Calculated properties

crystal & symmetry & system & method & remark & result \\
\hline
otherwise H-saturated Si(001)(2×1) containing rebonded SB steps & - & reaction SiH2CH3* + H* → SiH2* + CH4(g) (elimination from an adsorbed fragment; the group's CH3 leaves with the other site's H) at two neighbouring rebonded atoms at a step's foot (Si-SiH2CH3 and Si-H), A = 4.73 nm² per surface cell & RPBE//r2SCAN+rVV10 & not checked against measurements; other bonds change too; the path's product lies well above the lowest & barrier for the back reaction of the adsorbed products 1.63 eV \\
W & Im-3m, no. 229 & Re randomly substituted for W, concentration of 25.0 per 100 host sites, no thermal vibrations, isotropic average & LDA + Kubo-Greenwood on PBEsol geometries & spin-orbit coupling, which is left out, would probably raise it & residual resistivity ρ0 11.5 μΩ·cm; residual electrical resistivity normalized by defect concentration 0.46 μΩ cm per % of sites \\
Ta & Im-3m & Br migration by the interstitial mechanism, under 1 bar each of HBr and H2, as if the solution stayed dilute and no compound formed & r2SCAN+rVV10 + harmonic transition-state theory on rescaled r2SCAN geometries and vibrations & not checked against measurements & log10 permeability in atoms/(m·s) at 100 °C -48.9; log10 permeability in atoms/(m·s) at 400 °C -19.7; log10 permeability in atoms/(m·s) at 800 °C -6.1 \\
Sb_5 adsorbed on TMS-functionalized α-cristobalite SiO2(101) (2.4 O-TMS and 2.4 OH groups per nm²) & - & lowest-energy structure found, unreacted with the surface & GGA-PBEsol & the same calculation in r2SCAN+rVV10 missed its lab check; an atom lies within the surface & per-atom atomisation energy of the adsorbed cluster into gas-phase atoms, leaving the clean slab 2.48 eV; energy required to break up into separate 3- and 2-atom clusters on the surface 2.61 eV \\